When a Zn atom (bonded to 4 O; to 5 O without the defect; 2.30 Å from the defect) at an O vacancy holding one H (charge +1; as H on metal; the missing O was bonded to 1 In, 1 Ga and 2 Zn; nearest metals Zn at 1.8 Å, In at 2.2 Å, Zn at 2.3 Å, Zn at 3.0 Å and Ga at 3.1 Å) in amorphous InGaZnO4 quenched at 3 K/ps is calculated with HSE06 on r2SCAN geometries (remark: such values missed their lab check; a learned potential made the glass), the ⁶⁷Zn quadrupolar coupling constant C_Q is 20.3 MHz.

When a Zn atom (bonded to 4 O at 1.94 to 1.99 Å) in amorphous mixed oxide of indium, gallium and zinc in the atomic proportions 3:1:2 (undefected host, quenched structure no. 3) is calculated with r2SCAN with semicore states (remark: such values missed their lab check; a learned potential made the glass), the ⁶⁷Zn quadrupolar coupling constant C_Q is -8.4 MHz.

We ran HSE06 on r2SCAN geometries on a Zn atom (bonded to 4 O; 2.65 Å from the defect) at interstitial H (charge +1; as a hydroxyl; nearest metals In at 2.5 Å, Zn at 2.5 Å, Zn at 2.5 Å, Zn at 2.7 Å and In at 2.8 Å) in amorphous mixed oxide of indium, gallium and zinc in the atomic proportions 1:1:4 (remark: such values missed their lab check; a learned potential made the glass; includes a lasting rearrangement of the glass) and found that its ⁶⁷Zn quadrupolar coupling constant C_Q is 22.5 MHz.

We ran r2SCAN on a Zn atom (bonded to 5 O at 1.99 to 2.16 Å) in indium zinc oxide (amorphous, 1 In per 3 Zn) (undefected host, quenched structure no. 4) (remark: such values missed their lab check; a learned potential made the glass; the sign means little, as η is near 1) and found that its ⁶⁷Zn quadrupolar coupling constant C_Q is 15.3 MHz and its asymmetry ηQ of the quadrupole coupling tensor is 0.98.